Simulation summary

the gas-phase reaction Al(Me-amd)Cl2 → Al(CH3)Cl2 + CH3NCNCH3 (Me-amd: N,N'-dimethylacetamidinate) was studied in ωB97M-V//PBE0-D3(BJ) in PySCF (remark: not checked against measurements), where its reaction enthalpy at 298 K equals 283.4 kJ mol⁻¹.
Within optB88-vdW//PBE0-D3(BJ), the gas-phase reaction Al(C2H5)2(dmap) → Al(CH3N(CH3)CHCH(CH3)O)(C2H5) + C2H6 (dmap: 1-dimethylamino-2-propoxide) (remark: not checked against measurements) is found to have a reaction enthalpy at 298 K of 148.5 kJ mol⁻¹.
the gas-phase reaction AlH2(acac) → AlH(CH3C(O)CHC(CH2)O) + H2 (acac: acetylacetonate) was studied in ωB97M-V//PBE0-D3(BJ) (remark: this method missed its lab check), where its reaction enthalpy at 298 K equals 116.4 kJ mol⁻¹.
the bimolecular oxidative-addition reaction between Ir(CH2CHCH2)(CO)2(g) and NH3(g) producing IrH(CH2CHCH2)(NH2)(CO)2(g) was studied in PW6B95-D3(BJ)//ωB97X-D3(BJ) (remark: the same calculation in ωB97M-V missed its lab check on transition metals' reaction enthalpies; a species has a lower, rearranged form), where its enthalpy of reaction at 298 K equals 56.8 kJ mol⁻¹.